Relaxed structures from a DFT study of the aqueous cleavage of the Si-O bond of Si(OSiH3)F2-OSiH3 (a cluster model of SiO2) by acid hydrolysis with H3O⁺; 4 further explicit waters

They can include metastable forms and fragments. Learned potentials proposed many of the starting structures.

The reactants' complex (2 F, 17 H, 7 O and 3 Si atoms, charge +1, singlet), relaxed in B3LYP-D4 in a continuum of water:
29
pbc="F F F"
F -0.04 1.107 -1.397
Si -0.332 -0.35 -1.977
F -0.17 -0.159 -3.557
O -1.84 -0.778 -1.7
Si -3.069 -1.409 -0.786
O 0.789 -1.376 -1.498
Si 1.27 -2.687 -0.604
O 0.716 3.095 1.109
O 3.415 0.173 -0.498
O -0.538 -0.394 1.143
O 1.737 0.771 1.38
O -1.834 2.032 1.21
H -3.587 -0.364 0.123
H -2.574 -2.572 -0.018
H -4.127 -1.833 -1.728
H 0.11 -3.584 -0.406
H 1.798 -2.238 0.699
H 2.327 -3.375 -1.377
H -0.239 2.847 1.162
H 1.417 1.745 1.28
H 0.871 3.702 1.849
H 3.089 0.343 -1.396
H 4.232 0.693 -0.424
H -0.781 -0.992 1.866
H 0.884 0.209 1.293
H 2.372 0.549 0.615
H -2.389 2.172 0.426
H -1.107 0.406 1.249
H -2.398 2.27 1.963

The products' complex (2 F, 17 H, 7 O and 3 Si atoms, charge +1, singlet), relaxed in B3LYP-D4 in a continuum of water:
29
pbc="F F F"
F 1.79 1.895 -1.391
Si 1.284 1.762 0.122
F 2.083 2.91 0.893
O 1.675 0.349 0.729
Si 2.284 -1.169 0.969
O -1.598 0.409 1.664
Si -1.203 0.202 3.27
O -1.734 1.663 -2.193
O -1.683 -1.753 0.049
O -0.965 -0.76 -2.275
O 1.6 -0.853 -2.433
O -0.293 2.071 0.149
H 3.489 -1.351 0.132
H 2.635 -1.284 2.402
H 1.245 -2.159 0.618
H -0.702 1.515 3.732
H -0.152 -0.834 3.408
H -2.396 -0.199 4.053
H -1.269 0.23 -2.283
H -1.691 -0.402 1.096
H -1.431 2.202 -2.941
H -1.249 2 -1.407
H -1.039 -2.409 0.365
H -1.235 -1.161 -1.388
H 0.056 -0.791 -2.346
H 1.982 0.031 -2.56
H 1.912 -1.378 -3.188
H -0.862 1.482 0.738
H -2.534 -2.221 0.016

An intermediate (2 F, 17 H, 7 O and 3 Si atoms, charge +1, singlet), relaxed in B3LYP-D4 in a continuum of water:
29
pbc="F F F"
F 1.303 -1.849 -1.702
Si 0.089 -1.516 -0.671
F 0.142 -3.097 -0.075
O -1.491 -1.59 -1.084
Si -2.772 -2.608 -0.846
O 0.521 -0.854 0.799
Si 1.16 -1.605 2.156
O -1.911 1.825 -0.737
O -0.392 1.596 1.391
O 0.109 0.18 -1.454
O 1.546 3.086 0.877
O 2.382 1.519 -1.209
H -3.97 -1.922 -1.379
H -2.563 -3.883 -1.572
H -2.952 -2.879 0.6
H 1.524 -0.499 3.07
H 2.363 -2.38 1.785
H 0.15 -2.475 2.797
H -1.984 2.692 -1.169
H -0.053 0.675 1.186
H -2.811 1.458 -0.722
H -1.071 1.785 0.672
H 0.424 2.249 1.223
H 0.959 0.709 -1.387
H -0.661 0.784 -1.277
H 1.978 2.596 0.134
H 2.204 3.132 1.589
H 2.681 1.96 -2.021
H 3.1 0.909 -0.972

An intermediate (2 F, 17 H, 7 O and 3 Si atoms, charge +1, singlet), relaxed in B3LYP-D4 in a continuum of water:
29
pbc="F F F"
F 1.125 -1.466 -2.631
Si 0.506 -0.137 -1.932
F 0.788 0.793 -3.302
O -1.121 0.088 -1.953
Si -2.255 0.925 -2.82
O 0.199 -1.169 -0.407
Si -1.324 -1.552 0.242
O 2.21 -2.065 0.785
O 1.543 0.765 -0.987
O -1.204 2.354 1.543
O 1.166 1.393 1.49
O 1.458 -0.691 3.039
H -1.962 2.377 -2.778
H -2.279 0.457 -4.225
H -3.56 0.655 -2.176
H -2.121 -2.304 -0.745
H -0.994 -2.412 1.4
H -2.015 -0.332 0.695
H 2.073 -1.699 1.691
H 2.206 -3.03 0.882
H 1.042 -1.581 0.065
H 1.346 1.099 0.534
H 2.011 1.479 -1.449
H -1.751 1.962 0.842
H -1.202 3.308 1.358
H 0.209 1.768 1.523
H 1.24 0.592 2.105
H 2.033 -0.526 3.804
H 0.633 -1.05 3.406
